{"compound": "Li5CoN2Br", "space_group": "P4/mmm", "method": "r2SCAN", "in-plane (ab) electron effective mass [m_e]": 2.0, "electron effective mass me* along the c direction [m_e]": 2.9}
{"compound": "K3Nd3PaS8", "space_group": "R-3m", "method": "r2SCAN+rVV10", "in-plane (ab) electron effective mass [m_e]": 0.78, "electron effective mass me* along the c direction [m_e]": 1.0}